GGA-PBE run on InGaAl2N4 (Cm), Mg substituting for Al (site 1 of 2), 12.5% Mg (remark: doubtful) finished: net μ_spin per cell = 0.404 μ_B, highest spin moment of any atom = 0.125 μ_B
GGA-PBEsol run on (010) Ba2 La1 Nb1 O6 surface (C2/m, #12), t_film = 9.1 Å finished: VBM depth below vacuum = 5.03 eV
r²SCAN run on (0001) S4 V3 surface (P6₃/m, #176), t_film = 8.0 Å finished: surface formation energy = 1.01 J m⁻²
r²SCAN run on Ba1 Nb1 S3 (P6₃/mmc, #194) finished: unit-cell parameter a = 6.925 Å, c-axis length = 5.714 Å
GGA-PBE run on Cd3 Cu2 O8 Sn3 (C2, #5), neutral cadmium antisite on the tin site (site 1 of 2), supercell size: 32 atoms, reference: pure elements (remark: doubtful: it includes the strain energy of another functional's geometry) finished: energy of formation = 1.37 eV
SevenNet-l3i5 (machine-learned potential) run on (11-20) As1 Ga2 P1 surface (P3m1, #156), t_film = 5.9 Å finished: surface formation energy = 0.60 J m⁻²
PET-OMat-S (machine-learned potential) run on Al3 N4 Sc1 (P-43m, #215) finished: mixing energy relative to AlN and ScN in the F-43m structure = 89.33 meV atom⁻¹
GGA-PBE run on (010) Al1 As3 Ga1 In1 surface (Cm, #8), t_film = 4.2 Å finished: surface formation energy = 0.44 J m⁻²
GGA-PBE run on FePt2Hg (P4/mmm), (110) surface, 6.1 Å film (remark: doubtful: differences from other cells or methods may come from unequal k-meshes, smearings or other settings) finished: highest spin moment of any atom = 3.264 μ_B
GGA-PBE run on (11-20) Pb1 S1 Sn1 Te1 surface (R3m, #160), t_film = 8.8 Å finished: VBM depth below vacuum = 4.55 eV
MACE-MPA-0 (machine-learned potential) run on (001) rock salt YBi surface (Fm-3m, #225), t_film = 9.5 Å finished: surface formation energy = 0.47 J m⁻²
DFT-LDA run on Co1 Ru1 Si2 (P2₁, #4) (remark: doubtful: it includes the strain energy of another functional's geometry) finished: E_f = -0.64 eV/atom
PBEsol+SOC run on (100) Ge1 Pt2 Si1 surface (Pmn2₁, #31), t_film = 5.4 Å finished: electronic density of states near the Fermi level (within about 0.2 eV) = 0.479 states/eV per atom
AM05 run on Al1 As7 In6 (P1, #1), neutral arsenic monovacancy (site 2 of 7), 28-atom simulation cell finished: computed occupied-unoccupied gap = 0.000 eV
DFT-LDA run on (11-20) Al6 Co1 Cu2 Ni1 surface (P3m1, #156), t_film = 8.1 Å (remark: doubtful: it includes the strain energy of another functional's geometry) finished: surface formation energy = 1.79 J m⁻²
DFT-LDA run on Al3 N4 Y1 (Pmmm, #47) finished: cell volume per atom = 9.8 Å3/atom
HSE06@PBE run on (110) Li3 Sb1 surface (Fm-3m, #225), t_film = 6.9 Å finished: computed band gap Eg = 1.15 eV [experimental value: bulk Li3 Sb1 (β, Fm-3m): band gap 1.25 eV]
r²SCAN run on (010) N2 O1 Si1 Ti1 surface (Cc, #9), t_film = 5.8 Å finished: VBM depth below vacuum = 5.40 eV
GGA-PBE run on (100) Ge1 O4 Si1 surface (Pmn2₁, #31), t_film = 8.4 Å finished: EA = 5.81 eV
HSEsol run on Ca1 F2, (010) thin film, approximately 7 Å thick, with Br on the outermost F sites finished: computed band gap Eg = 6.47 eV
MACE-MPA-0 (machine-learned potential) run on (11-20) WC-type NbN surface (P-6m2, #187), t_film = 11.7 Å finished: surface formation energy = 2.40 J m⁻²
r²SCAN run on delta-MoN (P63mc) finished: electronic density of states near the Fermi level (within about 0.4 eV) = 0.359 states/eV per atom
PET-OMAD-S (machine-learned potential) run on Bi1 Sn1 (I-4m2, #119) finished: cell volume per atom = 29.8 Å3/atom
DFT-LDA run on antiperovskite Li₃OBr, neutral lithium self-interstitial, supercell size: 40 atoms, reference: pure elements (remark: doubtful: it includes the strain energy of another functional's geometry) finished: energy of formation = 2.87 eV
GGA-PBE run on Pt5 Sb1 Si1 (P4/mmm, #123), iridium substituting for platinum (11-fold site), Ir doping level: 10% finished: electronic density of states near the Fermi level (within about 0.4 eV) = 0.330 states/eV per atom
GGA-PBEsol run on Se1 Sr4 Te3 (Pm-3m, #221) finished: low-frequency dielectric constant = 13.3
PET-OMat-S (machine-learned potential) run on (110) zinc blende GaN surface (F-43m, #216), t_film = 11.3 Å finished: surface formation energy = 1.74 J m⁻²
GGA-PBEsol run on CoNiAl2 (P4/mmm), (110) surface, 8.0 Å film finished: electronic density of states near the Fermi level (within about 0.2 eV) = 0.608 states/eV per atom
rigid-ion Morse (force field) run on Ge1 O6 Si1 Sn1 (P1, #1) finished: bulk modulus B0 = 13 GPa
DFT-LDA run on Se4 Sn1 W1 (P-6m2, #187), niobium substituting for tungsten, site fraction 1/4 finished: electronic density of states near the Fermi level (within about 0.4 eV) = 0.361 states/eV per atom
vdW-DF2 run on Nb2 O10 Ta1 V1 (Pm, #6) (remark: doubtful: it relaxed to a cell whose proportions differ from the given one's by over 8%) finished: electron effective mass = 2.06 m0
GGA-PBE run on (11-20) Cd5 S3 Se1 Te1 surface (R3m, #160), t_film = 6.4 Å (remark: doubtful: it includes the strain energy of another functional's geometry) finished: surface formation energy = 0.35 J m⁻²